First-principles data

r²SCAN run on Ag5Pd5Sn2 (Pmma), 2 + 2 superlattice finished: average distance between Ag and its 12 nearest neighbours = 2.911 Å
GGA-PBEsol run on CoAgCu4 (C2/m, monoclinic), 2/2 superlattice finished: average distance between Ag and its 12 nearest neighbours = 2.617 Å, average distance between Co and its 12 nearest neighbours = 2.558 Å